Relaxed structures from a DFT study of In on Al's site in Al2O3 (R-3c)

They can include metastable forms and reference structures, such as a clean host or a free molecule. Learned potentials proposed many of the starting structures, and made any amorphous part.

A periodic cell (Al75InO114, charge +1, net moment 1 μB), relaxed in HSE06:
190
Lattice="4.7529 10.9763 -4.3267 7.1293 -9.6043 -4.3267 -11.8822 -1.372 -4.3267" pbc="T T T"
O -0.731 -1.488 -11.901
O 1.649 0.114 -11.904
O -0.917 1.374 -11.906
Al -0.006 0 -11.067
Al -0.001 -2.749 -10.583
Al -2.376 1.373 -10.576
Al 2.372 1.378 -10.583
O 0.711 -1.259 -9.751
O -1.64 -5.371 -9.735
O -3.826 -4.115 -9.729
O 0.929 -4.112 -9.732
O -1.644 -2.857 -9.739
O 3.114 -2.826 -9.703
O -4.015 -1.259 -9.739
O 5.47 -1.255 -9.718
O -1.457 0 -9.739
O 3.298 0.003 -9.735
O -4.019 1.261 -9.732
O 0.725 1.259 -9.743
O 5.478 1.269 -9.744
O -1.651 2.856 -9.737
O 3.102 2.858 -9.746
O -3.83 4.111 -9.726
O 0.921 4.116 -9.741
O -1.652 5.375 -9.723
Al -4.753 -5.479 -8.874
Al 0.006 -5.486 -8.892
Al -2.371 -1.377 -8.897
Al 7.133 -1.37 -8.893
Al 2.333 -1.346 -8.936
Al -4.748 2.742 -8.889
Al -0.005 2.747 -8.908
Al 4.749 2.761 -8.907
Al -2.375 6.856 -8.883
Al -4.753 -8.221 -8.399
Al -2.376 -4.121 -8.416
Al 2.379 -4.117 -8.413
Al -4.724 0.009 -8.409
Al -0.02 0.006 -8.423
Al 4.782 0.039 -8.439
Al 9.507 0.003 -8.415
Al -2.376 4.12 -8.406
Al 2.375 4.125 -8.424
Al -4.763 8.229 -8.403
O -0.924 -9.606 -7.58
O -3.101 -8.345 -7.58
O -0.727 -6.754 -7.581
O -5.486 -6.749 -7.557
O -3.297 -5.484 -7.567
O 1.457 -5.487 -7.573
O -5.484 -4.236 -7.559
O -0.728 -4.237 -7.578
O 4.018 -4.207 -7.56
O -3.09 -2.639 -7.57
O 1.64 -2.635 -7.581
O 6.4 -2.627 -7.566
O -5.609 -1.403 -7.572
O -0.919 -1.374 -7.576
O 8.584 -1.361 -7.571
O -3.093 -0.113 -7.571
O 1.647 -0.131 -7.601
O 6.405 -0.106 -7.572
O -5.451 1.491 -7.565
O -0.738 1.489 -7.585
O 4.023 1.493 -7.596
O 8.782 1.486 -7.573
O 6.21 2.739 -7.574
O -3.288 2.751 -7.563
O 1.442 2.751 -7.598
O -5.478 4.002 -7.566
O -0.73 4.009 -7.572
O 4.031 4.012 -7.591
O 8.779 4.002 -7.569
O -7.848 5.596 -7.571
O -3.108 5.606 -7.56
O 1.646 5.599 -7.574
O -5.668 6.857 -7.559
O -0.927 6.865 -7.564
O -3.109 8.125 -7.573
O 3.864 -1.326 -7.509
Al 2.358 1.388 -6.802
Al -7.13 -6.867 -6.721
Al -2.377 -6.857 -6.736
Al 2.375 -6.859 -6.728
Al -4.727 -2.766 -6.721
Al -0.033 -2.763 -6.734
Al 4.787 -2.77 -6.684
Al 9.514 -2.724 -6.732
Al -7.078 1.406 -6.704
Al -2.376 1.372 -6.73
Al 7.14 1.371 -6.73
Al -4.756 5.486 -6.729
Al -0.002 5.492 -6.731
Al 4.75 5.487 -6.735
Al -2.377 9.607 -6.742
Al 0 -5.494 -6.251
Al 2.31 -1.47 -6.279
Al -2.385 -1.376 -6.254
Al 7.153 -1.374 -6.254
Al -0.012 2.748 -6.269
Al 4.771 2.75 -6.269
Al 2.371 6.867 -6.255
Al 2.378 -9.598 -6.248
Al -4.758 -5.495 -6.241
Al 4.734 -5.484 -6.243
Al -7.091 -1.377 -6.217
Al -9.524 2.781 -6.232
Al -4.73 2.754 -6.245
Al 7.126 6.835 -6.243
Al -2.376 6.863 -6.243
O 3.251 -0.018 -5.604
O 0.892 1.299 -5.499
O 3.101 2.676 -5.49
O 3.105 -8.12 -5.405
O 0.923 -6.859 -5.414
O 5.665 -6.858 -5.405
O -1.65 -5.6 -5.415
O 3.099 -5.603 -5.404
O 7.842 -5.585 -5.372
O -8.776 -4.015 -5.406
O -4.028 -4.01 -5.405
O 0.724 -4.01 -5.411
O 5.475 -4.013 -5.391
O -6.205 -2.752 -5.401
O -1.462 -2.752 -5.415
O 3.292 -2.761 -5.407
O -8.779 -1.479 -5.436
O -4.021 -1.489 -5.4
O 0.712 -1.504 -5.414
O 5.517 -1.515 -5.395
O -6.38 0.116 -5.381
O -1.666 0.107 -5.414
O -8.587 1.363 -5.443
O -3.824 1.379 -5.402
O 5.688 1.365 -5.415
O -6.39 2.637 -5.408
O -1.642 2.634 -5.403
O -4.018 4.243 -5.403
O 0.722 4.23 -5.416
O 5.484 4.224 -5.408
O -1.457 5.494 -5.403
O 3.304 5.504 -5.417
O 5.482 6.741 -5.404
O 0.722 6.753 -5.412
O 3.098 8.342 -5.406
O 0.916 9.607 -5.409
Al 4.75 -8.234 -4.561
Al -2.381 -4.12 -4.569
Al 2.367 -4.133 -4.557
Al -9.507 0 -4.569
Al -4.736 0.002 -4.557
Al -0.05 -0.04 -4.581
Al -2.37 4.124 -4.562
Al 2.37 4.178 -4.585
Al 4.745 8.22 -4.562
Al 4.883 -0.04 -4.542
Al 2.379 -6.868 -4.084
Al -0.009 -2.762 -4.079
Al 4.749 -2.764 -4.064
Al -4.754 -2.745 -4.08
Al -7.12 1.367 -4.077
Al -2.376 1.38 -4.085
Al -0.003 5.498 -4.083
Al 4.761 5.483 -4.089
In 2.373 1.397 -3.928
O -0.773 -1.285 -3.254
O 4.024 -1.251 -3.263
O -0.707 1.259 -3.258
O 3.825 4.1 -3.26
O 1.655 5.437 -3.256
O 1.649 -5.392 -3.242
O -0.926 -4.122 -3.248
O 3.828 -4.124 -3.234
O -3.112 -2.863 -3.243
O 1.644 -2.889 -3.239
O -5.479 -1.263 -3.237
O 1.368 -0.187 -3.229
O -3.297 0.007 -3.242
O 4.238 1.238 -3.222
O -5.476 1.263 -3.238
O -3.104 2.864 -3.242
O 1.54 3.051 -3.199
O -0.945 4.139 -3.233
Al -2.397 -1.38 -2.403
Al 2.385 -1.438 -2.373
Al -0.058 2.771 -2.368
Al -0.019 -0.033 -1.91
O 0.918 -1.393 -1.057
O -1.655 -0.112 -1.082
O 0.737 1.479 -1.113

A periodic cell (Al75InO114), relaxed in HSE06:
190
Lattice="4.7529 10.9763 -4.3267 7.1293 -9.6043 -4.3267 -11.8822 -1.372 -4.3267" pbc="T T T"
O -0.732 -1.485 -11.893
O 1.647 0.114 -11.903
O -0.918 1.374 -11.904
Al -0.002 -0.001 -11.058
Al 0.006 -2.743 -10.572
Al -2.375 1.373 -10.575
Al 2.376 1.372 -10.578
O -1.645 -5.369 -9.73
O -3.829 -4.109 -9.729
O 0.922 -4.118 -9.731
O -1.644 -2.854 -9.735
O 3.102 -2.856 -9.739
O -4.017 -1.259 -9.742
O 0.729 -1.26 -9.739
O 5.48 -1.258 -9.74
O -1.454 -0.001 -9.74
O 3.298 0 -9.744
O -4.019 1.262 -9.733
O 0.727 1.26 -9.744
O 5.479 1.262 -9.739
O -1.649 2.858 -9.739
O 3.103 2.857 -9.744
O -3.83 4.112 -9.732
O 0.92 4.115 -9.739
O -1.651 5.377 -9.731
Al -4.76 -5.475 -8.882
Al 0.003 -5.486 -8.887
Al -2.372 -1.371 -8.896
Al 2.378 -1.371 -8.901
Al 7.126 -1.368 -8.896
Al -4.748 2.741 -8.89
Al -0.001 2.742 -8.901
Al 4.75 2.746 -8.901
Al -2.377 6.857 -8.888
Al -4.751 -8.221 -8.402
Al -2.374 -4.118 -8.412
Al 2.373 -4.114 -8.412
Al -4.743 -0.002 -8.411
Al 0.001 0.001 -8.415
Al 4.751 0.001 -8.415
Al 9.505 0.004 -8.412
Al -2.374 4.118 -8.412
Al 2.376 4.115 -8.415
Al -4.764 8.229 -8.402
O -0.923 -9.606 -7.576
O -3.102 -8.344 -7.576
O -0.728 -6.753 -7.577
O -5.486 -6.748 -7.56
O -3.298 -5.484 -7.566
O 1.455 -5.489 -7.571
O -5.485 -4.233 -7.567
O -0.726 -4.231 -7.572
O 4.015 -4.223 -7.568
O -3.092 -2.638 -7.57
O 1.646 -2.635 -7.574
O 6.402 -2.627 -7.574
O -5.623 -1.408 -7.581
O -0.919 -1.371 -7.574
O 3.837 -1.388 -7.595
O 8.583 -1.358 -7.571
O -3.1 -0.114 -7.574
O 1.654 -0.118 -7.589
O 6.399 -0.109 -7.574
O -5.451 1.494 -7.564
O -0.745 1.487 -7.595
O 4.027 1.492 -7.589
O 8.779 1.488 -7.572
O 1.447 2.742 -7.589
O 6.212 2.744 -7.574
O -3.289 2.75 -7.568
O -5.477 4.005 -7.568
O -0.73 4.009 -7.574
O 4.036 4.017 -7.595
O 8.778 4.005 -7.571
O -7.85 5.599 -7.568
O -3.105 5.6 -7.571
O 1.647 5.597 -7.574
O -5.673 6.856 -7.56
O -0.926 6.86 -7.572
O -3.108 8.123 -7.578
Al -7.131 -6.862 -6.727
Al -2.377 -6.858 -6.731
Al 2.375 -6.858 -6.727
Al -4.735 -2.761 -6.73
Al -0.002 -2.747 -6.73
Al 4.755 -2.743 -6.734
Al 9.511 -2.719 -6.73
Al -7.081 1.407 -6.7
Al -2.377 1.369 -6.734
Al 2.376 1.372 -6.74
Al 7.132 1.372 -6.73
Al -4.751 5.489 -6.727
Al -0.002 5.491 -6.73
Al 4.75 5.49 -6.734
Al -2.375 9.604 -6.731
Al -2.382 -1.38 -6.255
Al 2.38 -1.384 -6.267
Al 7.138 -1.372 -6.255
Al -0.013 2.747 -6.267
Al 4.761 2.754 -6.267
Al 2.372 6.868 -6.255
Al 2.372 -9.598 -6.245
Al -4.756 -5.494 -6.245
Al -0.001 -5.49 -6.248
Al 4.736 -5.474 -6.247
Al -7.09 -1.374 -6.235
Al -9.525 2.78 -6.235
Al -4.733 2.752 -6.247
Al 7.125 6.839 -6.247
Al -2.378 6.861 -6.248
O 3.177 0.073 -5.487
O 0.85 1.328 -5.487
O 3.101 2.716 -5.487
O 3.105 -8.118 -5.404
O 0.922 -6.861 -5.413
O 5.663 -6.853 -5.405
O -1.651 -5.601 -5.414
O 3.099 -5.599 -5.405
O 7.841 -5.581 -5.373
O -8.779 -4.016 -5.405
O -4.027 -4.01 -5.409
O 0.725 -4.011 -5.406
O 5.475 -4.003 -5.403
O -6.205 -2.751 -5.404
O -1.459 -2.752 -5.415
O 3.295 -2.749 -5.408
O -8.78 -1.479 -5.431
O -4.022 -1.49 -5.402
O 0.724 -1.497 -5.415
O 5.496 -1.5 -5.414
O -6.378 0.116 -5.373
O -1.671 0.106 -5.414
O -8.589 1.369 -5.431
O -3.828 1.376 -5.403
O 5.687 1.376 -5.415
O -6.391 2.638 -5.405
O -1.653 2.637 -5.408
O -4.022 4.232 -5.405
O 0.717 4.238 -5.415
O 5.485 4.229 -5.408
O -1.46 5.494 -5.407
O 3.303 5.51 -5.414
O 5.482 6.744 -5.403
O 0.722 6.756 -5.415
O 3.096 8.344 -5.402
O 0.916 9.608 -5.409
Al 4.749 -8.23 -4.561
Al -2.379 -4.12 -4.569
Al 2.371 -4.119 -4.563
Al -9.506 0 -4.566
Al -4.738 -0.001 -4.555
Al -0.046 -0.034 -4.584
Al 4.805 -0.022 -4.583
Al -2.377 4.122 -4.563
Al 2.369 4.172 -4.584
Al 4.744 8.22 -4.555
Al 2.376 -6.863 -4.085
Al -0.008 -2.752 -4.084
Al -4.757 -2.746 -4.085
Al 4.746 -2.749 -4.087
Al -7.121 1.365 -4.075
Al -2.378 1.38 -4.087
Al -0.004 5.498 -4.084
Al 4.76 5.485 -4.087
In 2.376 1.372 -3.937
O -0.785 -1.287 -3.254
O -0.721 1.261 -3.25
O 3.828 4.11 -3.25
O 1.654 5.439 -3.254
O 1.649 -5.387 -3.242
O -0.926 -4.118 -3.247
O 3.83 -4.119 -3.241
O -3.115 -2.864 -3.244
O 1.642 -2.886 -3.237
O -5.478 -1.263 -3.24
O 4.021 -1.254 -3.25
O 1.342 -0.183 -3.198
O -3.301 0.007 -3.241
O -5.478 1.265 -3.234
O 4.24 1.254 -3.198
O -3.107 2.859 -3.241
O 1.546 3.046 -3.198
O -0.945 4.137 -3.237
Al -2.401 -1.379 -2.403
Al 2.381 -1.432 -2.374
Al -0.055 2.769 -2.374
Al -0.022 -0.034 -1.908
O -1.658 -0.111 -1.077
O 0.732 1.483 -1.104
O 0.912 -1.394 -1.046

A periodic cell (Al75InO114, charge +1, net moment 1 μB), relaxed in DD-r2SCAN (32.2% exact exchange):
190
Lattice="4.7188 10.8976 -4.2966 7.0782 -9.5354 -4.2966 -11.797 -1.3622 -4.2966" pbc="T T T"
O -0.724 -1.475 -11.819
O 1.636 0.113 -11.825
O -0.909 1.364 -11.826
Al -0.004 -0.001 -10.989
Al 0.004 -2.727 -10.51
Al -2.359 1.362 -10.506
Al 2.356 1.365 -10.51
O -1.631 -5.332 -9.668
O -3.802 -4.081 -9.663
O 0.917 -4.091 -9.672
O -1.631 -2.834 -9.673
O 3.083 -2.827 -9.665
O -3.988 -1.251 -9.671
O 0.719 -1.251 -9.681
O 5.433 -1.25 -9.663
O -1.445 0 -9.674
O 3.272 0.002 -9.673
O -3.993 1.252 -9.667
O 0.722 1.252 -9.674
O 5.434 1.253 -9.665
O -1.64 2.834 -9.672
O 3.08 2.831 -9.671
O -3.805 4.081 -9.664
O 0.912 4.086 -9.678
O -1.64 5.337 -9.663
Al 2.347 -1.354 -8.871
Al -4.725 -5.435 -8.817
Al 0.002 -5.449 -8.831
Al -2.351 -1.367 -8.837
Al 7.078 -1.358 -8.836
Al -4.715 2.725 -8.829
Al -0.008 2.728 -8.848
Al 4.716 2.731 -8.841
Al -2.358 6.804 -8.824
Al -2.361 -4.091 -8.361
Al 2.357 -4.099 -8.367
Al -4.679 0.015 -8.352
Al -0.01 0.001 -8.366
Al 4.724 0.002 -8.366
Al 9.439 0.003 -8.359
Al -2.36 4.089 -8.354
Al 2.358 4.1 -8.371
Al -4.72 -8.159 -8.342
Al -4.728 8.17 -8.348
O -0.916 -9.537 -7.527
O -3.08 -8.285 -7.528
O -5.451 -6.699 -7.508
O -0.726 -6.71 -7.529
O 1.444 -5.455 -7.523
O -3.276 -5.444 -7.517
O -5.448 -4.2 -7.513
O -0.727 -4.21 -7.526
O 3.983 -4.187 -7.517
O -3.067 -2.62 -7.518
O 1.614 -2.633 -7.543
O 6.352 -2.606 -7.52
O -5.555 -1.388 -7.508
O -0.91 -1.365 -7.525
O 3.802 -1.355 -7.496
O 8.522 -1.347 -7.521
O -3.066 -0.11 -7.52
O 1.639 -0.124 -7.536
O 6.351 -0.109 -7.519
O -5.411 1.48 -7.512
O -0.729 1.477 -7.533
O 3.978 1.451 -7.505
O 8.717 1.474 -7.521
O -3.263 2.729 -7.515
O 1.424 2.745 -7.548
O 6.157 2.713 -7.519
O -5.439 3.973 -7.518
O -0.729 3.982 -7.522
O 3.998 3.974 -7.536
O 8.712 3.973 -7.518
O -7.793 5.557 -7.521
O -3.085 5.562 -7.518
O 1.634 5.56 -7.525
O -5.63 6.808 -7.515
O -0.919 6.814 -7.517
O -3.087 8.068 -7.526
Al 2.31 1.406 -6.754
Al -7.082 -6.817 -6.678
Al -2.363 -6.808 -6.691
Al 2.359 -6.813 -6.681
Al -4.688 -2.749 -6.671
Al -0.032 -2.746 -6.691
Al 4.732 -2.735 -6.675
Al 9.445 -2.697 -6.688
Al -7.025 1.4 -6.654
Al -2.356 1.363 -6.684
Al 7.085 1.357 -6.685
Al -4.719 5.448 -6.687
Al 4.715 5.445 -6.689
Al -0.003 5.455 -6.686
Al -2.36 9.535 -6.688
Al 2.31 -1.48 -6.283
Al 2.356 -9.532 -6.201
Al -4.726 -5.455 -6.203
Al 0 -5.458 -6.211
Al 4.696 -5.438 -6.205
Al -7.039 -1.363 -6.158
Al -2.364 -1.365 -6.213
Al 7.095 -1.364 -6.218
Al -4.695 2.732 -6.205
Al -0.02 2.736 -6.225
Al 4.728 2.726 -6.217
Al -9.461 2.768 -6.188
Al -2.36 6.811 -6.207
Al 2.355 6.821 -6.216
Al 7.074 6.786 -6.204
O 3.224 -0.019 -5.511
O 0.894 1.3 -5.454
O 3.08 -8.065 -5.365
O 0.913 -6.815 -5.375
O 5.621 -6.806 -5.369
O -1.638 -5.561 -5.379
O 3.075 -5.565 -5.369
O -8.711 -3.986 -5.374
O -3.997 -3.982 -5.37
O 0.718 -3.985 -5.376
O 5.434 -3.976 -5.364
O -6.16 -2.732 -5.364
O -1.447 -2.73 -5.379
O 3.265 -2.744 -5.376
O -8.716 -1.466 -5.4
O -3.988 -1.478 -5.361
O 0.726 -1.492 -5.388
O 5.466 -1.49 -5.367
O -1.647 0.106 -5.378
O -8.53 1.352 -5.41
O -3.796 1.366 -5.367
O 5.642 1.352 -5.369
O -6.345 2.617 -5.371
O -1.631 2.615 -5.366
O 3.071 2.661 -5.441
O -3.99 4.202 -5.37
O 0.715 4.203 -5.381
O 5.442 4.191 -5.37
O -1.449 5.454 -5.369
O 3.279 5.467 -5.383
O 0.717 6.707 -5.38
O 5.443 6.693 -5.37
O 3.078 8.284 -5.372
O 0.91 9.539 -5.373
O 7.782 -5.54 -5.333
O -6.332 0.116 -5.339
Al -0.039 -0.042 -4.558
Al 2.349 4.16 -4.554
Al 4.715 -8.174 -4.531
Al -2.362 -4.089 -4.538
Al 2.349 -4.105 -4.529
Al -9.44 0.002 -4.534
Al -4.698 0.001 -4.521
Al 4.882 -0.04 -4.47
Al -2.357 4.094 -4.531
Al 4.712 8.162 -4.532
Al 2.358 -6.823 -4.057
Al -4.719 -2.725 -4.051
Al -0.004 -2.742 -4.057
Al 4.712 -2.746 -4.056
Al -2.355 1.368 -4.058
Al 4.726 5.446 -4.062
Al -0.006 5.462 -4.058
Al -7.068 1.356 -4.047
In 2.352 1.421 -3.865
O 1.634 -5.356 -3.221
O -0.918 -4.093 -3.229
O 3.8 -4.095 -3.219
O 1.633 -2.868 -3.22
O -3.087 -2.84 -3.224
O -5.439 -1.253 -3.215
O -0.761 -1.274 -3.237
O 4 -1.241 -3.244
O 1.374 -0.183 -3.222
O -3.27 0.007 -3.22
O 4.21 1.228 -3.193
O -5.438 1.253 -3.212
O -0.695 1.252 -3.239
O -3.081 2.837 -3.22
O 1.514 3.052 -3.174
O -0.942 4.113 -3.213
O 3.796 4.071 -3.238
O 1.642 5.409 -3.238
Al -2.376 -1.367 -2.389
Al 2.37 -1.429 -2.36
Al -0.066 2.758 -2.35
Al -0.017 -0.031 -1.905
O 0.912 -1.38 -1.057
O -1.641 -0.109 -1.077
O 0.735 1.47 -1.112

A periodic cell (Al75InO114), relaxed in DD-r2SCAN (32.2% exact exchange):
190
Lattice="4.7188 10.8976 -4.2966 7.0782 -9.5354 -4.2966 -11.797 -1.3622 -4.2966" pbc="T T T"
O -0.727 -1.475 -11.811
O 1.635 0.112 -11.821
O -0.91 1.364 -11.822
Al -0.002 -0.001 -10.981
Al 0.006 -2.724 -10.5
Al -2.358 1.363 -10.503
Al 2.359 1.362 -10.506
O -1.633 -5.332 -9.664
O -3.802 -4.08 -9.662
O 0.914 -4.089 -9.664
O -1.632 -2.833 -9.668
O 3.08 -2.835 -9.672
O -3.988 -1.251 -9.675
O 0.724 -1.252 -9.672
O 5.441 -1.25 -9.673
O -1.444 -0.001 -9.673
O 3.273 0 -9.677
O -3.99 1.253 -9.666
O 0.722 1.251 -9.676
O 5.44 1.253 -9.672
O -1.637 2.836 -9.672
O 3.081 2.835 -9.677
O -3.804 4.082 -9.665
O 0.913 4.084 -9.672
O -1.639 5.338 -9.664
Al -4.726 -5.436 -8.82
Al 0.003 -5.447 -8.826
Al -2.355 -1.362 -8.834
Al 2.361 -1.362 -8.839
Al 7.075 -1.359 -8.834
Al -4.714 2.721 -8.828
Al -0.001 2.722 -8.839
Al 4.716 2.726 -8.839
Al -2.36 6.807 -8.826
Al -2.357 -4.089 -8.355
Al 2.356 -4.085 -8.355
Al -4.709 -0.002 -8.354
Al 0.001 0.001 -8.358
Al 4.717 0.001 -8.358
Al 9.437 0.003 -8.355
Al -2.357 4.088 -8.355
Al 2.359 4.084 -8.358
Al -4.718 -8.163 -8.346
Al -4.73 8.169 -8.346
O -0.916 -9.538 -7.525
O -3.08 -8.284 -7.525
O -5.447 -6.7 -7.509
O -0.724 -6.705 -7.526
O -3.273 -5.445 -7.514
O 1.445 -5.45 -7.519
O -5.446 -4.203 -7.516
O -0.721 -4.2 -7.52
O 3.986 -4.192 -7.516
O -3.07 -2.62 -7.519
O 1.634 -2.618 -7.522
O 6.355 -2.609 -7.522
O -5.581 -1.398 -7.529
O -0.911 -1.362 -7.522
O 3.81 -1.378 -7.542
O 8.522 -1.349 -7.519
O -3.078 -0.113 -7.522
O 1.642 -0.116 -7.536
O 6.353 -0.108 -7.522
O -5.412 1.482 -7.512
O -0.74 1.475 -7.542
O 3.998 1.48 -7.536
O 8.716 1.476 -7.52
O -3.265 2.73 -7.516
O 1.437 2.722 -7.536
O 6.168 2.724 -7.522
O -5.439 3.976 -7.516
O -0.725 3.98 -7.522
O 4.006 3.988 -7.542
O 8.715 3.977 -7.519
O -7.794 5.558 -7.516
O -3.084 5.559 -7.519
O 1.635 5.556 -7.522
O -5.631 6.806 -7.509
O -0.919 6.81 -7.52
O -3.086 8.065 -7.526
Al -7.08 -6.813 -6.68
Al -2.36 -6.81 -6.684
Al 2.358 -6.81 -6.68
Al -4.701 -2.742 -6.683
Al -0.002 -2.728 -6.684
Al 4.721 -2.723 -6.687
Al 9.443 -2.7 -6.683
Al -7.03 1.396 -6.654
Al -2.36 1.359 -6.687
Al 2.359 1.362 -6.693
Al 7.081 1.362 -6.684
Al -4.717 5.449 -6.68
Al 4.716 5.45 -6.687
Al -0.003 5.451 -6.684
Al -2.359 9.534 -6.684
Al 2.355 -9.53 -6.204
Al -4.722 -5.455 -6.204
Al -0.001 -5.451 -6.206
Al 4.702 -5.435 -6.205
Al -7.039 -1.364 -6.194
Al -2.364 -1.37 -6.213
Al 2.363 -1.374 -6.224
Al 7.087 -1.362 -6.213
Al -4.699 2.732 -6.205
Al -0.013 2.727 -6.224
Al 4.727 2.734 -6.224
Al -9.457 2.759 -6.194
Al -2.361 6.812 -6.206
Al 2.354 6.818 -6.213
Al 7.074 6.789 -6.205
O 3.083 -8.061 -5.367
O 0.914 -6.812 -5.376
O 5.622 -6.805 -5.368
O -1.639 -5.561 -5.377
O 3.077 -5.559 -5.368
O -8.716 -3.988 -5.368
O -3.997 -3.982 -5.372
O 0.72 -3.983 -5.37
O 5.436 -3.975 -5.366
O -6.161 -2.732 -5.367
O -1.45 -2.732 -5.378
O 3.271 -2.73 -5.371
O -8.717 -1.467 -5.395
O -3.992 -1.479 -5.365
O 0.719 -1.486 -5.378
O 5.457 -1.489 -5.377
O -1.659 0.104 -5.377
O 3.154 0.072 -5.447
O 0.844 1.319 -5.447
O -8.528 1.358 -5.395
O -3.802 1.366 -5.366
O 5.646 1.366 -5.378
O -6.345 2.619 -5.368
O -1.641 2.618 -5.371
O 3.079 2.695 -5.447
O -3.993 4.201 -5.368
O 0.712 4.207 -5.378
O 5.446 4.198 -5.371
O -1.451 5.454 -5.37
O 3.278 5.47 -5.377
O 0.717 6.707 -5.378
O 5.443 6.695 -5.366
O 3.074 8.283 -5.365
O 0.909 9.539 -5.372
O 7.785 -5.541 -5.337
O -6.332 0.114 -5.337
Al -0.045 -0.035 -4.551
Al 4.77 -0.022 -4.551
Al 2.351 4.142 -4.551
Al 4.715 -8.172 -4.529
Al -2.362 -4.091 -4.537
Al 2.354 -4.09 -4.532
Al -9.438 0 -4.534
Al -4.704 -0.001 -4.523
Al -2.36 4.092 -4.532
Al 4.71 8.16 -4.523
Al 2.359 -6.814 -4.059
Al -4.723 -2.726 -4.058
Al -0.008 -2.733 -4.057
Al 4.712 -2.729 -4.06
Al -2.361 1.369 -4.06
Al 4.725 5.446 -4.06
Al -0.004 5.459 -4.057
Al -7.07 1.355 -4.049
In 2.359 1.362 -3.91
O 1.637 -5.349 -3.22
O -0.919 -4.089 -3.225
O 3.803 -4.09 -3.219
O 1.63 -2.866 -3.215
O -3.094 -2.843 -3.222
O -5.439 -1.254 -3.218
O -0.781 -1.279 -3.233
O 3.992 -1.246 -3.228
O 1.333 -0.183 -3.177
O -3.276 0.006 -3.219
O 4.21 1.246 -3.177
O -5.439 1.256 -3.212
O -0.716 1.252 -3.228
O -3.085 2.837 -3.219
O 1.534 3.023 -3.177
O -0.938 4.107 -3.215
O 3.801 4.08 -3.228
O 1.641 5.401 -3.233
Al -2.384 -1.37 -2.386
Al 2.364 -1.422 -2.358
Al -0.054 2.75 -2.358
Al -0.022 -0.034 -1.897
O -1.645 -0.11 -1.07
O 0.728 1.471 -1.098
O 0.905 -1.385 -1.04
